wurtzite aluminum nitride, Mg_Al-Ca_Al, charge +1, spin 3/2, about Cs symmetry, nucleus: Al with 4 N at 1.86 to 1.89 Å, 1.86 Å from the atom with the most spin, mean of 2 alike
functional: DD-PBE0 on HSE06 geometries
remark: a state with opposed spins is lower; the ground state is unsure
²⁷Al quadrupolar coupling constant: -3.67 MHz
atomic spin population (Voronoi partitioning): -0.002 electrons